Computed values

crystal, symmetry, system, theory, remark, result
CH₂OH adsorbed on Si-terminated t-WSi₂(112), -, -, r2SCAN+rVV10//rev-vdW-DF2, the same calculation in rev-vdW-DF2 missed its lab check, "formation energy (gas-phase references: CH₄, H₂O, H₂) 0.61 eV"
β-Si₃N₄(0001) with 6.0 NH₂/nm² and 6.0 NH/nm², -, "band of the rock of NH2 bonded to Si (2 modes per cell) at the reacting site before the step N-H* + SiMe3Cl → N-SiMe2Cl* + CH4, supercell cross-section 1.5 nm²", GGA-PBEsol, "such values missed their lab check in r2SCAN+rVV10; less sure, as it couples to atoms that were held", intensity-weighted mean harmonic frequency 872 cm-1
"H₂O₂ on hydroxylated wurtzite ZnO (101̄0) with 3.0 on-top OH, 3.0 bridging OH and 3.0 co-adsorbed H₂O molecules per nm²", -, "molecular adsorption, coverage 0.75 nm⁻²", r2SCAN+rVV10, -, "H-bond distance (shortest), adsorbate O-H donor, H···O acceptor 1.59 Å; largest Δd(O-H) on adsorption 0.049 Å; largest change in O-O bond length on adsorption 0.003 Å"
a-InGaO (In:Ga = 1:1), -, "Ga atom (bonded to 4 O at 1.81 to 1.87 Å), defect-free, melt-quenched sample 1", LAK on r2SCAN geometries, such values missed their lab check; a learned potential made the glass, quadrupole interaction constant C_Q of the ⁷¹Ga nucleus 12.4 MHz
a-InGaO (In:Ga = 1:5), -, "Ga atom (bonded to 4 O; 3.02 Å from the defect) at interstitial H (charge +1; as a hydroxyl; nearest metals In at 2.4 Å, Ga at 2.5 Å, In at 2.6 Å, Ga at 3.0 Å and Ga at 3.4 Å)", HSE06 on r2SCAN geometries, such values missed their lab check; a learned potential made the glass, quadrupole interaction constant C_Q of the ⁷¹Ga nucleus 23.8 MHz
α-GaN, -, "As_Ga, spin magnetic moments of 1 and 0 μB in charge states +1 and 0, respectively", HSE06 hybrid DFT, "one charge is never the lowest (negative U); one vibration describes it poorly; from an extrapolated curve; such barriers missed their lab check, and real ones can be far lower", "ΔEb for hole capture, q = 0 (classical, from potential energy curves along the configuration coordinate) 0.47 eV"
wurtzite AlN, -, "Ge_N, spin magnetic moments of 2 and 1 μB in charge states +1 and 0, respectively", HSE06 hybrid DFT, such values missed their lab check, "relaxation energy in charge state +1, from the equilibrium geometry of charge state 0 0.74 eV; Huang–Rhys factor for lattice relaxation after the charge-state change 0 → +1, evaluated in charge state +1 15; effective phonon energy at charge +1, +1/0 configuration coordinate 40 meV; relaxation energy in charge state 0, from the equilibrium geometry of charge state +1 0.82 eV; Huang–Rhys factor for lattice relaxation after the charge-state change +1 → 0, evaluated in charge state 0 16; effective phonon energy at charge 0, +1/0 configuration coordinate 45 meV"
CoAl, #221, "under uniaxial tension along [111], all other stress components relaxed", r2SCAN meta-GGA, "run without spin, though a magnetic state lies lower at the highest stress", elastic strain energy per atom under a tensile strain of 30% 508.9 meV/atom; elastic strain energy per atom under a tensile strain of 32.5% 560.1 meV/atom
gas-phase reaction Pt(dmap)2 → Pt(dmap) + dmap, -, dmap: 1-dimethylamino-2-propoxo, a collision-limit estimate on ωB97M(2)//PBE0-D3(BJ), not checked against measurements; far from the other functionals, log₁₀ of the upper-bound high-pressure-limit rate coefficient in s⁻¹ at 200 °C -37.8; log₁₀ of the upper-bound high-pressure-limit rate coefficient in s⁻¹ at 300 °C -27.1; log₁₀ of the upper-bound high-pressure-limit rate coefficient in s⁻¹ at 400 °C -19.7
alpha-quartz SiO₂, #154, "V_O-S_O, total magnetic moment 1 μB for q = +1 and 0 μB for q = 0, metastable configuration at q = +1", HSE06 hybrid DFT, one charge is never the lowest (negative U); such energies were too low in their lab check, "classical (Franck-Condon) emission energy for radiative electron capture at charge +1 5.08 eV; vertical absorption energy for exciting an electron from the defect at charge 0 to the conduction band 7.18 eV; Eem for hole capture at q = 0 (vertical, if radiative) 0.64 eV; vertical valence-band-to-defect transition energy, initial charge +1 2.74 eV"
germanium-doped R3m InGaZnO₄ with a dopant concentration of 1.4×10²¹ cm⁻³ (11.1% of the zinc sites), -, "non-SOC calculation, crystal with distinct Ga and Zn layers, ordered array of charge-neutral dopants, undoped lattice constants from r2SCAN", LAK on r2SCAN geometries, the same calculation in HSE06 missed its lab check, Fermi energy EF above the valence-band maximum (VBM) 3.816 eV; blue shift of the absorption edge 1.841 eV; electron optical mass 0.601 m0; ωp (unscreened) 2.50 eV
diamond-cubic Ge, Fd-3m, "Ru on Ge's site, in its lowest form at each charge", r2SCAN meta-GGA, -, "defect relaxation volume for q = 0 -4.0 Å^3; strain derivative of the formation energy in charge state 0 under tensile biaxial strain in the (001) plane 24 meV/%; dE_f/dε (uniaxial stress ∥ [110], tensile ε > 0, q = 0) 12 meV/%"
B1 ZrN, -, "vacancy-mediated C diffusion on the N sublattice, path: the lowest for long-range travel", RPBE, a rival form or path lies close; not checked against measurements, "lowest principal component of the activation elastic dipole tensor, transition state minus the orientation average of the ground state (positive if the crystal expands) -9.4 eV; middle eigenvalue of ΔP = P_saddle − ⟨P_ground state⟩, with ⟨ ⟩ the average over orientations (positive for lattice expansion) 7.5 eV; highest principal value of the activation elastic dipole tensor (saddle point minus orientation-averaged ground state, positive for expansion) 25.1 eV"
gas-phase reaction ZnH(OiPr) → ZnH(OH) + propene, -, -, CCSD(T)//PBE0-D3(BJ), not checked against measurements, "heat of reaction at 298 K (ΔH, negative if exothermic) 57.7 kJ mol⁻¹"
"Cu (111), bare", -, "tricarbonyl(trimethylenemethane)ruthenium adsorbed on a full inhibitor layer of aniline (bound by aniline → C6H6N* + ½ H2; 5.4 per nm²), less one molecule per cell,, simulation cell cross-section 1.48 nm²", r2SCAN+rVV10, not checked against measurements, E_ads of the molecule (negative = bound) -0.47 eV
AlSb, #216, "Te substituting for Sb at an intrinsic stacking fault (ISF) on (111), charge state +1, relative to its bulk site on the lower-energy side of the polar fault", r2SCAN (VASP), not checked against measurements; uncertain by about 0.005 eV from the potential step across the fault, "site energy E_site in hexagonal (ABA) stacking at a distance of 0.5 Å from the central plane of the fault in the anion-face direction -0.011 eV; site energy ΔE in a hexagonal (h) stacking environment, 3.1 Å from the centre of the planar defect towards the cation-terminated face -0.008 eV; site energy at 4.0 Å from the fault center toward the anion face (cubic stacking) 0.000 eV; site energy at 11.2 Å from the fault center toward the anion face (cubic stacking) 0.006 eV"